First-principles data

Formula & Symmetry & Theory & Remark & Maximum zone-center phonon frequency (no LO-TO splitting) [cm-1] \\
\hline
trigonal AuGaSSe & #156 & rev-vdW-DF2 & without LO-TO splitting & 290 \\
monoclinic Cs$_2$KHS$_2$O$_8$ & #12 & MACE-MPA-0 (machine-learned potential) & without LO-TO splitting & 1538 \\
cubic Au$_3$Ge & #221 & r2SCAN meta-GGA & without LO-TO splitting & 117 \\
triclinic C$_{12}$H$_4$I$_4$Se$_2$S$_4$ & #2 & rVV10 & without LO-TO splitting & 3133 \\